Computed values

crystal	space group	functional	compression modulus [GPa]
In₂Ga₃AlP₆	Pmm2	GFN1-xTB (tight binding)	72